Calculated properties

## NbNi<sub>2</sub>In (P4/mmm)
PET-OMat-S (machine-learned potential) results
volume: 15.5 Å3/atom